crystal	space group	system	functional	remark	surface energy [J/m2]
InAl2P2As(100) surface	Imm2	6.0 Å slab	PET-OMat-S (machine-learned potential)	-	0.73
monoclinic zinc tungstate(001) surface	-	10.0 Å slab	PBE	-	0.80
Hg2ZnTe3(010) surface	Imm2	6.7 Å slab	r2SCAN	-	0.18
FeCo2(0001) surface	P-3m1	12.3 Å slab	PBE	-	2.24
Hf3TiC4(11-20) surface	R-3m	4.8 Å slab	LDA	-	4.11
CaCo2P2	I4/mmm	(100) surface, 7.6 Å film	SevenNet-l3i5 (machine-learned potential)	-	1.12
CdCuS2	P3m1	(11-20) surface, 7.6 Å film	MACE-MPA-0 (machine-learned potential)	-	0.24
WTiO4(100) surface	Pmma	3.9 Å slab	LDA	doubtful: it includes the strain energy of another functional's geometry	0.95
Ga5AsSb4	I-4	(100) surface, 9.5 Å film	PBEsol	-	0.72
δ-cesium lead iodide(010) surface	Pnma	9.5 Å slab	MACE-MPA-0 (machine-learned potential)	-	0.12
BaAgO2(001) surface	Cmcm	8.7 Å slab	PET-OMAD-S (machine-learned potential)	-	0.55
MoP2	Cmc21	(010) surface, 22.3 Å film	PET-OMAD-S (machine-learned potential)	-	1.45
calcium orthostannate(010) surface	Pbam	9.7 Å slab	PBEsol	-	1.32
NbVC(11-20) surface	P3m1	6.1 Å slab	PBE	-	3.10
BaSeS3(100) surface	P21/m	21.7 Å slab	PBEsol+D3	doubtful: it includes the strain energy of another functional's geometry	0.48
dinickel germanide(11-20) surface	P63/mmc	4.0 Å slab	PW91	doubtful: it includes the strain energy of another functional's geometry	1.38
Ti3CN2	C2/m	(100) surface, 9.0 Å film	PBEsol	-	3.57
NaSc2AgO4(010) surface	C2/m	8.0 Å slab	PBEsol	-	1.22
IrCu2Al3(100) surface	Cmmm	4.2 Å slab	r2SCAN	doubtful: it includes the strain energy of another functional's geometry	1.39
mercury telluride(100) surface	I-4m2	8.8 Å slab	LDA	doubtful: it includes the strain energy of another functional's geometry	0.29
Ge2SiC	P3m1	(11-20) surface, 5.2 Å film	PET-MAD-S 1.6 (machine-learned potential)	-	0.88
indium monoselenide(010) surface	Pnnm	5.5 Å slab	PBE+D3(BJ)	doubtful: it includes the strain energy of another functional's geometry	0.52
Ti2MoSi6(001) surface	C222	12.9 Å slab	PBEsol	-	2.19
6H-zinc sulfide(10-10) surface	-	7.8 Å slab	PBE	-	0.73